DFT results

Q: What does r²SCAN give for Sc₃AsS₂ (space group C2/m)?
A: The volume is 19 Å³/atom.

Q: What does HSE06 give for LaMoO₄ (space group P2₁/c)?
A: The magnetic moment per atom is 0.0 Bohr magnetons per atom.

Q: What does r2SCANh give for Ti2Si2O7 (space group C2/m)?
A: The volume is 11 Å³/atom.

Task: estimate the r²SCAN result for Sr₂Ir (space group Fm3̄m).
Answer: formation energy from the elements -0.1 eV atom⁻¹

Task: estimate the r²SCAN result for Nb3Se2 (space group I4/mmm).
Answer: volume 20 Å³/atom

Q: What does r2SCAN, of the electrons alone, at long wavelengths give for Sr3Al3N5 (space group P-1)?
A: The optical anisotropy Δn is 0.063 and the index of refraction is 2.211.

Task: estimate the r²SCAN result for Ti₅Al₂C₂N (space group R3̄m).
Answer: volume 13 Å³/atom

Q: What does r²SCAN give for a (101̄2)-oriented surface of YSc₂S₃ (space group P3̄m1)?
A: The E_vac − E_F is 2.6 eV.

Q: What does PBE0 give for scandium aluminate perovskite?
A: The ε_∞ is 3.86, the wavenumber of the lowest optical phonon at the Γ point is 147 cm⁻¹ and the maximum zone-center phonon frequency with LO-TO splitting is 826 cm⁻¹.

In experiments on MgCO3 (R-3c), the thermal conductivity is 5.83 W/(m K) (magnesite, polycrystal, 298 K).
Task: estimate the Boltzmann equation in PET-OMat, on a structure that the potential relaxed and DFT didn't result for magnesium carbonate (space group R3̄c) (temperature: 300, grain: 20).
Answer: mean LTC at 300 K (phonon Boltzmann equation, machine-learned force field) 14.83 W m⁻¹ K⁻¹, lattice thermal conductivity along the most conductive direction at 300 K from the Boltzmann transport equation with a machine-learned potential 14.90 W m⁻¹ K⁻¹, lowest directional lattice thermal conductivity at 300 K from the Boltzmann transport equation with a machine-learning interatomic potential 14.79 W m⁻¹ K⁻¹, ratio of largest to smallest principal lattice thermal conductivity at 300 K from the phonon Boltzmann equation with a machine-learnt potential 1.01, isotropic average of κ_l at 300 K in the absence of isotopic disorder (MLFF-based Boltzmann transport calculation) 15.20 W m⁻¹ K⁻¹ and mean relative phonon linewidth at 300 K (BTE, machine-learning potential) 1.10 %

Task: estimate the isotropic Eliashberg theory in r2SCAN result for Sr₃Mg₆In₅ (space group Immm).
Answer: superconducting critical temperature T_c from the isotropic Eliashberg equations 1.3 K

Q: What does r²SCAN give for NbNi₄Au (space group F4̄3m)?
A: The formation energy from the elements is -0.2 eV atom⁻¹.

Task: estimate the r2SCAN0 result for trirutile lithium hexafluorogermanate.
Answer: total (electronic + ionic) dielectric constant 6

Q: What does r²SCAN give for Li₃DyP₂ (space group P3̄m1)?
A: The compression modulus is 66 GPa.

Q: What does Meep, on r2SCAN give for ScPtIn (space group P-62m)?
A: The extinction ratio of the wire grid at 193 nm is 15.6 dB and the pass-axis transmittance of the wire grid at 193 nm is 28 %.

Q: What does HSE06 give for orthorhombic ZnGeN2 (space group Pna21)?
A: The aa component of the lattice thermal conductivity tensor at 300 K (phonon Boltzmann equation, DFT-HSE06) is 61.19 W m⁻¹ K⁻¹, the κ_L along b at 300 K (BTE, HSE06) is 63.49 W m⁻¹ K⁻¹, the lattice part of the thermal conductivity parallel to c at 300 K (Boltzmann transport theory, HSE06 hybrid DFT) is 66.36 W m⁻¹ K⁻¹, the phonon MFP at 50% of cumulative κ_L at 300 K from the HSE06 Boltzmann transport equation is 480.5 nm, the average lattice thermal conductivity without isotope scattering at 300 K from the Boltzmann transport equation using HSE06 is 68.65 W m⁻¹ K⁻¹ and the fractional four-phonon scattering rate Γ_4/Γ_tot of heat-carrying phonons at 300 K from the HSE06 Boltzmann transport equation (BTE) is 3.3 %.